DFT-r2SCAN run on YCoGa₂ (space group Pnma, no. 62) finished: volume = 17.1 Å³ per atom
DFT-r2SCAN run on Sr₂ScTeO₆ (space group R-3, no. 148) finished: imaginary dielectric function ε2 (interband only) at 0.5 eV = 0.00, imaginary dielectric function ε2 (interband only) at 0.75 eV = 0.00, imaginary dielectric function ε2 (interband only) at 1 eV = 0.00, imaginary dielectric function ε2 (interband only) at 1.25 eV = 0.00, imaginary dielectric function ε2 (interband only) at 1.5 eV = 0.00, imaginary dielectric function ε2 (interband only) at 2 eV = 0.00
DFT-r2SCAN run on La₅Sn₃N (space group P6₃/mcm, no. 193) finished: plasma energy = 0.67 eV, square root of the mean-square Fermi velocity = 1.73 ×10⁵ m/s, ρλ = 211 ×10⁻¹⁶ Ω m², minimum unscreened plasma frequency = 0.64 eV, largest principal plasma frequency = 0.68 eV, resistivity × MFP along the best axis = 201 ×10⁻¹⁶ Ω m²
r2SCAN+U run on PbInMoF6 (space group P-31c) finished: T_Curie = 0.88 K, mean-field ordering temperature = 1.1 K, Curie-Weiss temperature θCW = 1.1 K, magnon band width = 0.25 meV, spin-wave stiffness constant D = 1.4 meV Å², exchange stiffness parameter = 0.01 pJ/m
DFT-r2SCAN run on WMnPd14 (space group P4/mmm) finished: W–Pd nearest-neighbor distance = 2.70 Å, distance between nearest palladium atoms = 2.71 Å, Mn–Pd nearest-neighbor distance = 2.72 Å
r2SCAN+rVV10 run on CsLi₂PuBr₆ (space group R3, no. 146) finished: volume = 30.4 Å³ per atom
DFT-r2SCAN run on CaLa₆Rh₄ (space group P1, no. 1) finished: EFG tensor eigenvalue Vzz for Ca = -3.25 ×10²¹ V/m², Ca quadrupolar asymmetry parameter ηQ = 0.61, absolute value of eQV_zz/h at the calcium nucleus = 3.21 MHz, highest-frequency Ca NQR line = 0.661 MHz
r2SCAN+rVV10 run on K₃AlBi₂ (space group Ibam, no. 72) finished: K 3p orbital occupancy per atom = 6.0, potassium 3p band centre (filled states only, valence band top at zero) = -14.90 eV, Al 3p orbital occupancy per atom = 1.9, Bi 6s orbital occupancy per atom = 1.7, bismuth 6s band centre (filled states only, valence band top at zero) = -10.02 eV, Bi 6p orbital occupancy per atom = 4.2